Simulation summary

r2SCAN predicts that Ag2P2O7 in C2/m has an elastic modulus c44 of 60.7 GPa, an elastic modulus c55 of 50.5 GPa, an elastic modulus c66 of 24.7 GPa, an elastic modulus c15 of 14.5 GPa, an elastic modulus c25 of 45.5 GPa and an elastic modulus c35 of 45.2 GPa.
r2SCAN predicts that Ag2MgF4 in Cmmm (remark: elastically unstable) has an elastic modulus c44 of 10.0 GPa, an elastic modulus c55 of -4.3 GPa and an elastic modulus c66 of 11.8 GPa.
r2SCAN+rVV10 predicts that TlTaSe3 in Pnma has an elastic modulus c11 of 42.5 GPa, an elastic modulus c12 of 22.5 GPa, an elastic modulus c13 of 30.1 GPa, an elastic modulus c22 of 104 GPa, an elastic modulus c23 of 17.5 GPa and an elastic modulus c33 of 46.9 GPa.
r2SCAN+U gives Cu3Cr2O8 in P-1 an elastic modulus c11 of 154 GPa, an elastic modulus c12 of 70.7 GPa, an elastic modulus c13 of 72.1 GPa, an elastic modulus c22 of 99.9 GPa, an elastic modulus c23 of 54.1 GPa and an elastic modulus c33 of 144 GPa.
r2SCAN gives Yb(CH3ON)2(HCO2)3 in C2 an elastic modulus c44 of 14.4 GPa, an elastic modulus c55 of 12.1 GPa, an elastic modulus c66 of 24.2 GPa, an elastic modulus c15 of 0.6 GPa, an elastic modulus c25 of -0.4 GPa and an elastic modulus c35 of -1.0 GPa.
r2SCAN+U predicts that Y4NiMn3O12 in P-1 has an elastic modulus c11 of 284 GPa, an elastic modulus c12 of 131 GPa, an elastic modulus c13 of 131 GPa, an elastic modulus c22 of 269 GPa, an elastic modulus c23 of 156 GPa and an elastic modulus c33 of 272 GPa.
r2SCAN+U gives Ca8Zn3CoSi8O28 in P-4 an elastic modulus c11 of 185 GPa, an elastic modulus c12 of 65.7 GPa, an elastic modulus c13 of 56.7 GPa, an elastic modulus c33 of 165 GPa, an elastic modulus c44 of 26.8 GPa and an elastic modulus c66 of 31.2 GPa.
r2SCAN gives BaNd2MnS5 in I4/mcm an elastic modulus c11 of 104 GPa, an elastic modulus c12 of 47.7 GPa, an elastic modulus c13 of 38.5 GPa, an elastic modulus c33 of 111 GPa, an elastic modulus c44 of 30.9 GPa and an elastic modulus c66 of 40.0 GPa.
r2SCAN predicts that ScIrSn2 in Cmcm has an elastic modulus c44 of 38.3 GPa, an elastic modulus c55 of 62.6 GPa and an elastic modulus c66 of 40.2 GPa.
r2SCAN+U gives YVSbO6 in Cc an elastic modulus c44 of 80.9 GPa, an elastic modulus c55 of 77.8 GPa, an elastic modulus c66 of 77.1 GPa, an elastic modulus c15 of 23.6 GPa, an elastic modulus c25 of -25.8 GPa and an elastic modulus c35 of 1.0 GPa.
r2SCAN predicts that Cs2CeO3 in Cmc21 has an elastic modulus c11 of 61.0 GPa, an elastic modulus c12 of 28.6 GPa, an elastic modulus c13 of 13.2 GPa, an elastic modulus c22 of 50.8 GPa, an elastic modulus c23 of 27.5 GPa and an elastic modulus c33 of 85.9 GPa.
r2SCAN predicts that CsYP4O12 in P21/c has an elastic modulus c11 of 97.8 GPa, an elastic modulus c12 of 38.9 GPa, an elastic modulus c13 of 34.7 GPa, an elastic modulus c22 of 119 GPa, an elastic modulus c23 of 51.8 GPa and an elastic modulus c33 of 130 GPa.